a (100)-oriented IrSbTe surface [Pca2_1, #29] (9.6 Å thick layer) was studied in HSE06@PBE (remark: doubtful: the step to a band edge, which was taken from another method's bands, may not hold here), where its E_vac − E_VBM equals 5.1 eV.
ordered Al1.5In0.5SbBi [Fmm2, #42] was studied in PBE+D3 (remark: doubtful: it includes the strain energy of another functional's geometry), where its mixing energy relative to In2SbBi and Al2SbBi in the P4mm structure equals 22.09 meV/atom.
Within PBEsol, a neutral Zr vacancy in tetragonal ZrO2 (24-atom supercell) is found to have a net magnetic moment of the simulation cell (spin only) of 4 μ_B and a largest atomic spin magnetic moment of 0.617 μ_B.
a (11-20)-oriented ordered Ge0.75Si0.25 surface [R3m, #160] (6.0-Å-thick slab passivated with hydrogen) was studied in r²SCAN, where its theoretical bandgap energy equals 1.7 eV.
Measurements on SiO2 (amorphous) find a mean surface energy of 0.259 J/m² (296 K, heat of solution). Within SevenNet-0 (machine-learned potential), the (001) surface of stishovite (SiO2) [P4_2/mnm, #136] (4.0 Å thick layer) is found to have a surface energy per unit area of 2.7 J/m².
a (100)-oriented YTiSi surface [P4/nmm, #129] (4.0 Å thick layer) was studied in r²SCAN (remark: doubtful), where its total magnetic moment per atom equals 0.5 Bohr magnetons per atom.
a (010)-oriented YScO3 surface [P2_1/m, #11] (5.6 Å thick layer) was studied in HSE06, where its E_vac − E_CBM equals 1.2 eV.
Within MACE-MPA-0 (machine-learned potential), Ba2TaSnO6 [P4/mmm] is found to have a ΔH_f of -2.7 eV per atom.